Simulation summary

InGa6N7 in R3m, -1% uniaxial strain along [1-100] by r²SCAN → unit-cell edge length a 3.211 Å, cell parameter along the c axis 55.81 Å, crystal density 6.265 g/cc, mean nearest-neighbour distance 1.954 Å, shortest Ga–neighbor distance in the first coordination shell 1.921 Å, longest center-to-vertex distance in the Ga coordination polyhedron 1.971 Å